When an O atom (bonded to 4 Zn; 3.41 Å from the defect) at an O vacancy (charge 0; the missing O was bonded to 2 In and 1 Zn; nearest metals In at 1.7 Å, In at 2.2 Å, Zn at 2.4 Å, In at 3.0 Å and In at 3.1 Å) in amorphous 2:1:3 indium-gallium-zinc oxide is calculated with LAK on r2SCAN geometries (remark: such values missed their lab check; a learned potential made the glass), the nuclear quadrupole coupling constant C_Q of ¹⁷O is -2.05 MHz.

When an O atom (bonded to 3 In and 1 Ga at 2.01 to 2.19 Å) in amorphous In-Ga-Zn oxide (In:Ga:Zn = 3:1:1) (defect-free, quenched sample 5) is calculated with r2SCAN with semicore states (remark: such values missed their lab check; a learned potential made the glass), the nuclear quadrupole coupling constant C_Q of ¹⁷O is -1.17 MHz.

When an O atom (bonded to 2 In and 2 Zn; 3.23 Å from the defect) at an O vacancy (charge 0; the missing O was bonded to 1 In, 1 Ga and 1 Zn; nearest metals Ga at 1.4 Å, Zn at 1.6 Å, In at 2.1 Å, Zn at 3.3 Å and Zn at 3.4 Å) in amorphous 5:1:3 indium-gallium-zinc oxide is calculated with DFT-r2SCAN (remark: such values missed their lab check; a learned potential made the glass), the nuclear quadrupole coupling constant C_Q of ¹⁷O is -1.59 MHz and the η (EFG) is 0.78.

When an O atom (bonded to 3 In; 3.10 Å from the defect) at an O vacancy holding one H (charge -1; as H on metal; the missing O was bonded to 3 In and 1 Ga; nearest metals Ga at 1.8 Å, In at 2.2 Å, In at 2.4 Å, In at 2.7 Å and Ga at 2.8 Å) in In-Ga-O in the amorphous phase (In:Ga at. ratio 1:2) is calculated with DFT-r2SCAN (remark: such values missed their lab check; a learned potential made the glass; metals trap two of the electrons, and in HSE06 such forms are almost never as stable as charge +1; includes a lasting rearrangement of the glass), the nuclear quadrupole coupling constant C_Q of ¹⁷O is 5.50 MHz and the η (EFG) is 0.25.

When an O atom (of a hydroxyl; neighbours Zn at 1.96 Å (which has 4 O), Ga at 2.11 Å (5 O), Zn at 2.27 Å (5 O); H at 0.974 Å; 0.97 Å from the defect) at interstitial H (charge -1; as a hydroxyl; nearest metals Zn at 2.4 Å, Zn at 2.5 Å, Ga at 2.6 Å, Ga at 2.8 Å and Zn at 3.0 Å) in Ga-Zn-O in the amorphous phase (Ga:Zn at. ratio 1:1) is calculated with DFT-r2SCAN (remark: such values missed their lab check; a learned potential made the glass; metals trap two of the electrons; includes a lasting rearrangement of the glass), the nuclear quadrupole coupling constant C_Q of ¹⁷O is -5.86 MHz and the η (EFG) is 0.17.

When an O atom (neighbours Ga at 1.88 Å (which has 4 O), In at 2.09 Å (5 O), In at 2.13 Å (5 O); 2.59 Å from the defect) at an O vacancy (charge +2; the missing O was bonded to 4 In; nearest metals In at 2.1 Å, In at 2.2 Å, In at 2.4 Å, In at 2.7 Å and In at 3.2 Å) in amorphous In-Ga oxide (In:Ga = 2:1) is calculated with LAK on r2SCAN geometries (remark: such values missed their lab check; a learned potential made the glass), the nuclear quadrupole coupling constant C_Q of ¹⁷O is 4.73 MHz and the η (EFG) is 0.23.

When an O atom (bonded to 3 In; to 4 In without the defect; 3.15 Å from the defect) at an O vacancy holding one H (charge -1; as H on metal; the missing O was bonded to 3 In; nearest metals In at 1.7 Å, In at 1.9 Å, In at 2.3 Å, Zn at 3.0 Å and In at 3.8 Å) in In-Zn-O in the amorphous phase (In:Zn at. ratio 5:1) is calculated with HSE06 on r2SCAN geometries (remark: such values missed their lab check; a learned potential made the glass; it may ionize in a larger cell; metals trap two of the electrons, and in HSE06 such forms are almost never as stable as charge +1), the nuclear quadrupole coupling constant C_Q of ¹⁷O is 4.33 MHz.

When an O atom (bonded to 3 Ga; to 2 Ga and 1 Zn without the defect; 3.90 Å from the defect) at an O vacancy (charge +2; the missing O was bonded to 2 Ga and 1 Zn; nearest metals Ga at 1.6 Å, Ga at 2.4 Å, Zn at 2.7 Å, Ga at 3.0 Å and Ga at 3.5 Å) in amorphous 1:4:1 indium-gallium-zinc oxide is calculated with HSE06 on r2SCAN geometries (remark: such values missed their lab check; a learned potential made the glass; includes a lasting rearrangement of the glass), the nuclear quadrupole coupling constant C_Q of ¹⁷O is 6.04 MHz.

We ran LAK on r2SCAN geometries on an O atom (of a hydroxyl; neighbours Ga at 1.89 Å (which has 4 O), Zn at 2.03 Å (4 O); H at 0.969 Å; 0.97 Å from the defect) at interstitial H (charge -1; as a hydroxyl; nearest metals Ga at 2.5 Å, Zn at 2.6 Å, Ga at 2.7 Å, Zn at 2.7 Å and Zn at 2.7 Å) in Ga-Zn-O in the amorphous phase (Ga:Zn at. ratio 1:2) (remark: such values missed their lab check; a learned potential made the glass; metals trap two of the electrons, and in HSE06 such forms are almost never as stable as charge +1; the sign means little, as η is near 1) and found that its nuclear quadrupole coupling constant C_Q of ¹⁷O is -6.76 MHz and its η (EFG) is 0.83.

When an O atom (bonded to 1 In and 2 Ga; 3.82 Å from the defect) at interstitial H (charge +1; as a hydroxyl; nearest metals Ga at 2.3 Å, Ga at 2.5 Å, In at 2.5 Å, Ga at 2.6 Å and Ga at 3.0 Å) in In-Ga-O in the amorphous phase (In:Ga at. ratio 1:5) is calculated with HSE06 on r2SCAN geometries (remark: such values missed their lab check; a learned potential made the glass), the nuclear quadrupole coupling constant C_Q of ¹⁷O is 5.68 MHz.

We ran LAK on r2SCAN geometries on an O atom (bonded to 1 In and 2 Zn; to 2 In and 2 Zn without the defect; 2.77 Å from the defect) at an O vacancy holding two H (charge +2; as one H on metal and a hydroxyl; the missing O was bonded to 1 In and 3 Zn; nearest metals Zn at 1.9 Å, Zn at 2.0 Å, In at 2.2 Å, Zn at 2.2 Å and Zn at 2.8 Å) in In-Zn-O in the amorphous phase (In:Zn at. ratio 1:2) (remark: such values missed their lab check; a learned potential made the glass) and found that its nuclear quadrupole coupling constant C_Q of ¹⁷O is 4.60 MHz.

When an O atom (bonded to 2 In and 1 Ga; 3.50 Å from the defect) at an O vacancy (charge 0; the missing O was bonded to 1 In, 1 Ga and 1 Zn; nearest metals Ga at 1.6 Å, In at 1.6 Å, Zn at 2.0 Å, In at 3.3 Å and Zn at 3.4 Å) in amorphous 2:1:2 indium-gallium-zinc oxide is calculated with DFT-r2SCAN (remark: such values missed their lab check; a learned potential made the glass), the nuclear quadrupole coupling constant C_Q of ¹⁷O is 4.61 MHz and the η (EFG) is 0.19.

When an O atom (bonded to 3 In and 1 Zn; 3.70 Å from the defect) at interstitial H (charge +1; as a hydroxyl; nearest metals Zn at 2.5 Å, In at 2.6 Å, In at 2.6 Å, Zn at 2.7 Å and In at 2.8 Å) in In-Zn-O in the amorphous phase (In:Zn at. ratio 2:1) is calculated with LAK on r2SCAN geometries (remark: such values missed their lab check; a learned potential made the glass; the sign means little, as η is near 1), the nuclear quadrupole coupling constant C_Q of ¹⁷O is -1.54 MHz.

When an O atom (of a hydroxyl; neighbours In at 2.17 Å (which has 6 O), In at 2.21 Å (6 O), In at 2.63 Å (5 O); H at 0.972 Å; 0.97 Å from the defect) at an O vacancy with two H 2.2 and 4.7 Å away (charge +2; as one H on metal and a hydroxyl; the missing O was bonded to 2 In, 1 Ga and 1 Zn; the metals nearest to the vacant site are Zn at 2.0 Å, Ga at 2.1 Å, In at 2.5 Å, In at 2.9 Å and Ga at 3.2 Å) in amorphous 1:2:1 indium-gallium-zinc oxide is calculated with LAK on r2SCAN geometries (remark: such values missed their lab check; a learned potential made the glass), the nuclear quadrupole coupling constant C_Q of ¹⁷O is -6.36 MHz and the η (EFG) is 0.21.

When an O atom (of a hydroxyl; neighbours Ga at 1.88 Å (which has 5 O), Ga at 2.09 Å (5 O); H at 0.990 Å; 0.99 Å from the defect) at interstitial H (charge -1; as a hydroxyl; nearest metals Zn at 2.3 Å, Ga at 2.3 Å, Ga at 2.4 Å, Ga at 2.7 Å and Ga at 3.0 Å) in Ga-Zn-O in the amorphous phase (Ga:Zn at. ratio 5:1) is calculated with DFT-r2SCAN (remark: such values missed their lab check; a learned potential made the glass; metals trap two of the electrons; includes a lasting rearrangement of the glass; the sign means little, as η is near 1), the nuclear quadrupole coupling constant C_Q of ¹⁷O is -5.51 MHz and the η (EFG) is 0.96.

When an O atom (bonded to 1 Ga and 3 Zn at 1.93 to 2.02 Å) in Ga-Zn-O in the amorphous phase (Ga:Zn at. ratio 2:1) (quenched structure 3, no defects) is calculated with r2SCAN with semicore states (remark: such values missed their lab check; a learned potential made the glass), the nuclear quadrupole coupling constant C_Q of ¹⁷O is -2.68 MHz.